PBE0-1/3 predicts that P-site Si (Si_{P}) (site 2 of 2) in GaAl6P4As3 [Imm2] (1 in every 8 substituted) has a calculated widest DOS gap near the Fermi level EF of 1.583 eV and a calculated E_gap (HOMO-LUMO) of 0.000 eV. DFT (LDA) gives Pt-site Li (Li_{Pt}) in a sheet of PtTeSe4 (with 12.5% lithium) a calculated widest DOS gap near the Fermi level EF of 0.621 eV and a calculated E_gap (HOMO-LUMO) of 0.000 eV. DFT-r2SCAN predicts that RaPdO2 [Cmcm] has a calculated widest DOS gap near the Fermi level EF of 0.999 eV and a calculated E_gap (HOMO-LUMO) of 0.999 eV. DFT-PBEsol predicts that Te-site As (As_{Te}) (site 6 of 6) in Cd3HgZn2Te6 [P3m1] (with 4.17% arsenic) (remark: doubtful: the moment doesn't fit the electron count, so bands are partly filled on this k-mesh) has a calculated widest DOS gap near the Fermi level EF of 0.247 eV and a calculated E_gap (HOMO-LUMO) of 0.000 eV. r2SCAN+rVV10 gives Co substituting for Rh in a sheet of RhAlCl6 (1 in 4) a calculated widest DOS gap near the Fermi level EF of 1.791 eV and a calculated E_gap (HOMO-LUMO) of 1.791 eV. r2SCAN+D3(BJ) predicts that vacancy-ordered double perovskite Rb2ZrCl6 has a calculated widest DOS gap near the Fermi level EF of 4.014 eV and a calculated E_gap (HOMO-LUMO) of 4.014 eV. DFT-HSE06 predicts that Hg2Zn5S4Se3 [Cm] has a calculated widest DOS gap near the Fermi level EF of 0.764 eV and a calculated E_gap (HOMO-LUMO) of 0.764 eV. HLE16 predicts that Cd3In2GeO8 [P1] has a calculated widest DOS gap near the Fermi level EF of 1.750 eV and a calculated E_gap (HOMO-LUMO) of 1.750 eV. HISS gives Ga substituting for Hg in Ag2HgGeS2Se2 [C2] (1 in 4) a calculated widest DOS gap near the Fermi level EF of 0.799 eV and a calculated E_gap (HOMO-LUMO) of 0.000 eV. DFT-PBEsol predicts that Ag substituting for Zn in orthorhombic ZnSiN2 [Pna21] (1 in 8) (remark: doubtful: the moment doesn't fit the electron count, so bands are partly filled on this k-mesh) has a calculated widest DOS gap near the Fermi level EF of 2.452 eV and a calculated E_gap (HOMO-LUMO) of 0.000 eV. DFT-HSE06 gives a neutral vacant As site (Va_{As}) (site 3 of 5) in ordered In0.125Al0.875P0.375As0.625 [Cm] (48 atoms per supercell) a calculated widest DOS gap near the Fermi level EF of 0.817 eV, a calculated E_gap (HOMO-LUMO) of 0.597 eV, a total magnetization of the cell of 1 Bohr magnetons and a maximum site-projected spin moment of 0.085 Bohr magnetons. DFT-HSE06 predicts that Te-site vanadium in double perovskite Ba2MgTeO6 (1 in every 4 substituted) has a calculated widest DOS gap near the Fermi level EF of 2.650 eV, a calculated E_gap (HOMO-LUMO) of 0.601 eV, a total magnetization of the cell of 1 Bohr magnetons and a maximum site-projected spin moment of 0.175 Bohr magnetons.